DFT results

| compound | space group | case | theory | remark | result |
|---|---|---|---|---|---|
| a single Rh adatom on Rh(111) with Ir in a quarter of its top layer | - | - | transition-state theory on r²SCAN+rVV10 with PBEsol's prefactor | not checked against measurements; the program warned about an electronic state; the slab's magnetism may be an artefact; the added element's arrangement is assumed | jump rate per path along the easiest diffusion direction at 25 °C 570000 s⁻¹; jump rate per path along the easiest diffusion direction at 100 °C 1.2e+07 s⁻¹; jump rate per path along the easiest diffusion direction at 250 °C 4e+08 s⁻¹; jump rate per path along the easiest diffusion direction at 400 °C 2.8e+09 s⁻¹ |
| gallium mononitride | - | interstitial W, net spin 0 μB at charge +4 and 1 μB at charge +3, in a metastable form at charge +4 | r2SCAN meta-GGA | such energies were too low in their lab check | photon energy of vertical emission on electron capture at charge +4, if radiative 1.39 eV; vertical photoionization energy for hole emission from charge state +4 0.97 eV |
| initially bare β-Si3N4(10-10), after adsorbing 2.3 HF per nm² | - | 1.32 nm² cell | r²SCAN+rVV10 | a rebuilt layer, which a real surface needn't reach; from a provisional projection | initial mean ICOHP of intact N–Si backbonds, surface N later bonded to 1 added H -10.63 eV; final-state average ICOHP of the unbroken back bonds to Si of surface N atoms having 1 added H neighbors -8.64 eV |
| SiCl4* → SiCl3* + Cl* on N-precovered, Si-terminated tetragonal MoSi2(112) (7.3 N/nm²) | - | 1.24 nm² cell | r²SCAN+rVV10//rev-vdW-DF2 | the same calculation in rev-vdW-DF2 missed its lab check on clean surfaces' barriers; the layer has a lower arrangement that the search missed; the surface itself rearranges; may include a further rebuilding of the surface | ETS relative to the gas-phase reactant 0.38 eV; ETS(covered) − ETS(clean), both relative to the gas phase -0.15 eV |
| N2/chlorinated m-HfO2(-111) with 2.3 terminal + 6.9 bridging Cl nm⁻² | - | coverage 0.76 per nm², intact | r²SCAN+rVV10 | - | net QTAIM charge of the adsorbate 0.00 e; VL shift upon adsorption -0.02 eV |
| SiFCH3(ads) → SiCH3(ads) + F(ads) on Si-terminated NiSi2(111) | - | - | optB88-vdW//rev-vdW-DF2 | not checked against measurements | reaction energy with each species adsorbed separately -0.22 eV |
| amorphous In-Ga-O with In:Ga = 1:5 | - | O atom (bonded to 1 In and 2 Ga at 1.85 to 2.11 Å) (the higher in coupling of 2 such), defect-free, quenched sample 2 | r2SCAN meta-GGA | such values missed their lab check; a learned potential made the glass | electric quadrupole coupling constant C_Q of the O-17 nucleus 5.17 MHz; ηQ 0.43 |
| gaseous tBuSH | - | name: tert-butanethiol | ωB97X-D3(BJ) | - | least positive Hirshfeld (stockholder) charge carried by any one CH3 group 0.01 e; highest q_Hirshfeld among the CH3 groups 0.03 e; Hirshfeld charge on the C atom not bonded to H -0.01 e; net charge on the SH group from Hirshfeld population analysis -0.03 e |
| a-InGaZnO (In:Ga:Zn = 1:3:6) | - | Zn atom (neighbours O at 1.89, 1.90 and 1.98 Å; nearest metal Ga at 2.71 Å; 2.4 Å from the defect) at an O vacancy (charge +2; the missing O was bonded to 1 Ga and 3 Zn; nearest metals Zn at 1.9 Å, Zn at 2.4 Å, Ga at 2.8 Å, Zn at 3.0 Å and Zn at 3.1 Å) | r2SCAN meta-GGA | such values missed their lab check; a learned potential made the glass | ⁶⁷Zn NMR quadrupolar coupling parameter C_Q 47.4 MHz; ηQ 0.44 |
| loss of neutral SiH on electron ionization of gaseous SiH(OSiH3) to leave a rearranged SiH3O⁺ cation and 2 free electrons | - | - | r²SCAN-D4//ωB97X-D3(BJ) | not checked against measurements | 0 K thermochemical limit for the reaction 11.43 eV |
| cubic boron monoarsenide | F-43m | interstitial Ni, neutral, 1e20 defects/cm³ | r²SCAN + T-matrix and Boltzmann transport | this method missed its lab check; rough, as an atom is too loosely held to be harmonic | average defect scattering rate of 1.5 THz phonons from the force-constant difference alone 0.81 ns⁻¹; average defect scattering rate of 2 THz phonons from the force-constant difference alone 3.2 ns⁻¹; average defect scattering rate of 3 THz phonons from the force-constant difference alone 42 ns⁻¹; average defect scattering rate of 4 THz phonons from the force-constant difference alone 130 ns⁻¹; average defect scattering rate of 6 THz phonons from the force-constant difference alone 47 ns⁻¹; average defect scattering rate of 8 THz phonons from the force-constant difference alone 68 ns⁻¹ |
| Cu | Fm-3m | in shear on (110) along [1-10], other stresses relaxed | r2SCAN meta-GGA | not checked against measurements | engineering shear strain at peak shear stress 14 % |
| gaseous P(SiH3)3 | - | - | PBE0-D3(BJ) | - | dipole moment of the molecule, μ 0.43 D; HOMO energy level -7.49 eV; computed ΔE_HOMO-LUMO 7.06 eV; vibrational zero-point energy 201.8 kJ mol⁻¹; S⦵(298 K) 388 J/(mol K); harmonic wavenumber of the strongest infrared band 876 cm-1 |
| bare Ru(0001) | - | reaction HfCp(NMe2)3 → Hf(C5H5)(NMe2)2* + NMe2* (HfCp(NMe2)3 = (cyclopentadienyl)tris(dimethylamido)hafnium) at a full inhibitor layer of (dimethylamino)trimethylsilane (bound by SiMe3(NMe2) → SiC5H14N* + ½ H2; 1.9 per nm²), 1.57 nm² cell, gas at 10 Pa | transition-state theory on r²SCAN+rVV10 | not checked against measurements; from a constrained structure, not a true saddle; the inhibitors move aside, over an unknown barrier; the product can fall back, so it assumes a further step that takes 1 s; with estimated vibrations | log10 of the net rate per site in s⁻¹ at 150 °C, ignoring competing reactions -28.2; log10 of the net rate per site in s⁻¹ at 250 °C, ignoring competing reactions -26.8; log10 of the net rate per site in s⁻¹ at 350 °C, ignoring competing reactions -25.7 |
| aqueous cleavage of the Si-N bond of Si(OSi(OH)3)(OH)2-NHSiH3 (a cluster model of nitride with silica on it) by water | - | 3 further explicit waters, in pure water, associative path | ωB97M-V/SMD//B3LYP-D4 | this method missed its lab check; in ωB97M-V/SMD it lies below a neighboring minimum, so is no barrier from that side | Gibbs free energy of TS2 (2 H transfers) relative to the separated reactants at 25 °C 64.9 kJ mol⁻¹ |
| aluminium nitride | - | substitutional Gd on the Al site, neutral, averaged over directions | PBEsol (partly with r²SCAN force constants) + T-matrix and Boltzmann transport | the same calculation in r2SCAN missed its lab check | lattice thermal conductivity at 300 K for a defect concentration of 1 × 10¹⁷ cm⁻³ 309 W m-1 K-1; κ_lat(300 K) at a defect concentration of 1×10¹⁸ cm⁻³ 288 W m-1 K-1; κ_lat(300 K) at a defect concentration of 1×10¹⁹ cm⁻³ 224 W m-1 K-1; lattice thermal conductivity at 300 K for a defect concentration of 1 × 10²⁰ cm⁻³ 105 W m-1 K-1; lattice thermal conductivity (LTC) with 1 × 10^21 defects/cm^3 at T = 300 K 27.3 W m-1 K-1 |